Computed values

Task: estimate the hybrid DFT (HSE06) result for the (11-20) rhombohedral Lu1 Po2 Tl1 surface (R-3m) (8.8 Å slab).
Answer: surface energy 0.37 J/m2

Q: What does DFT (PBEsol) give for Y on the Gd site (YGd) (15-fold site) in hexagonal As7 Gd2 Ni12 (P-6) (1/4 substitution)?
A: The lattice constant a is 9.240 Å, the lattice constant c is 3.795 Å, the mean distance from the doped site to its 15 nearest neighbours is 3.027 Å and the change in volume per atom is -0.109 %.

Q: What does DFT-LDA give for a neutral vacant Ta site (VTa) in cubic Ni4 Rh1 Ta1 (F-43m) (24-atom simulation cell, with respect to the elemental phases)?
A: The defect formation energy is 5.73 eV.

Q: What does DFT (r2SCAN) give for a neutral vacant Cu site (VCu) in trigonal Cu1 Se2 Y1 (P3m1) (36-atom host supercell)?
A: The mean outward shift of the defect site's first shell of neighbours is 0.027 Å and the largest shift of a host atom is 0.051 Å.

Task: estimate the HSE12s result for As on the S site (AsS) (site 1 of 7) in trigonal Mo3 S7 Ta1 Te1 (P3m1) (1/28 substitution).
Answer: density of states within about 0.4 eV of the Fermi level 0.179 states/eV per atom

Q: What does DFT (r2SCAN) give for neutral antisite W on the Rh sublattice (WRh) in orthorhombic Ir2 Rh1 W1 (Amm2) (32-atom host supercell)?
A: The density of states within about 0.4 eV of the Fermi level is 0.556 states/eV per atom.

Task: estimate the DFT (PBEsol) result for KAg2SbSe4 (I-42m).
Answer: density of states within about 0.2 eV of the Fermi level 0.034 states/eV per atom

Task: estimate the DFT (PBEsol) result for the (10-10) trigonal Au2 Ga2 La1 Zn1 surface (P-3m1) (11.4 Å slab).
Answer: work function 4.45 eV

Task: estimate the DSH result for Ga on the Si site (GaSi) (site 1 of 2) in δ′-strontium metasilicate (1/8 substitution).
Answer: computed gap between filled and empty levels 5.125 eV, net spin moment of the cell 1 μB and largest spin moment on one atom 0.846 μB

Task: estimate the PBEsol+DMFT result for triclinic Cl1 Mo6 S15 Zr2 (P1).
Answer: largest lasting moment of a d shell in the paramagnet 0.197 μB and largest instantaneous moment of a d shell 1.748 μB

Task: estimate the HISS result for tetragonal K1 Li1 Na1 Ni1 O2 (I-4m2).
Answer: largest spin moment on one atom 0.917 μB and energy of mixing from KNa2NiO2 and KLi2NiO2 in the I4/mmm structure 37.14 meV/atom

Task: estimate the DFT-LDA result for the (110) tetragonal Bi1 Mg2 Pd1 surface (P4/mmm) (9.3 Å slab).
Answer: work function 4.25 eV

Task: estimate the DFT (r2SCAN) result for the (110) surface of tetragonal RuB (ruthenium monoboride) (I41md) (4.0 Å slab).
Answer: ionization energy 4.95 eV

Q: What does DD-RSH-CAM give for a neutral vacant Li site (Va_Li) in tetragonal Li1 N2 V1 (I-42d) (40-atom host supercell)?
A: The computed gap between filled and empty levels is 0.000 eV, the net spin moment of the cell is 1 μB and the largest spin moment on one atom is 0.151 μB.

Task: estimate the MS0 result for the (010) monoclinic F1 Se1 Tl3 surface (P21/m) (8.4 Å slab).
Answer: electron affinity 2.59 eV

Task: estimate the EAM (force field) result for the (100) surface of Co4Pt3 (I4/mmm) (4.0 Å film).
Answer: surface energy 2.69 J/m2

Task: estimate the DFT (PBEsol) result for neutral antisite Ga on the As sublattice (GaAs) (site 1 of 3) in tetragonal As2 Ga3 Sb1 (P-4m2) (24-atom simulation cell, with respect to the elemental phases).
Answer: defect formation energy 1.46 eV

Task: estimate the HSE12 result for Zn on the Ni site (ZnNi) in tetragonal H4 Na2 Ni1 (I4/mmm) (1/9 substitution).
Answer: density of states within about 0.4 eV of the Fermi level 0.103 states/eV per atom

Task: estimate the DFT (r2SCAN) result for tetragonal Fe2 Pd1 Rh1 (P4/mmm).
Answer: lattice constant a 2.799 Å and lattice constant c 6.889 Å

Q: What does DFT (r2SCAN) give for Zn substituting for Cu in Hf4Ir3Cu (Pmm2) (1 in 4)?
A: The density of states within about 0.4 eV of the Fermi level is 0.574 states/eV per atom.

Task: estimate the DFT (PBEsol) result for the (11-20) surface of NdTlSe2 (R-3m) (4.2 Å film) (remark: not the ground state).
Answer: ionization energy 4.45 eV

Q: What does HISS give for rhombohedral Pt2 Rh1 Zn1 (R-3m)?
A: The computed band gap is 0.00 eV.

Task: estimate the MACE-MPA-0 (machine-learned potential) result for a neutral vacant N site (VN) in tetragonal Co1 La2 N1 Ni1 (P4/mmm) (30-atom simulation cell, with respect to the elemental phases).
Answer: defect formation energy 2.96 eV

Experiment gives CsK2Sb (Fm-3m) an electron affinity of 1.1 eV.
Q: What does HSEsol give for the (110) full-Heusler caesium potassium antimonide surface (6.0 Å slab)?
A: The electron affinity is 1.56 eV.